compound  space group  system  functional  a [angstrom]  length of lattice vector c [angstrom]  D_calc [g/cm³]  mean distance to the closest neighbouring atom [angstrom]  smallest first-neighbour distance of titanium [angstrom]  maximum first-shell Ti–neighbour separation r_max [angstrom]  experiment
TiCoGe  P-62m  biaxially strained by +1.6% in the (0001) plane  PBEsol  6.185  3.647  7.399  2.446  2.592  3.191  unstrained TiCoGe (Fe2P type, P-62m): a = 6.222, c = 3.728 Å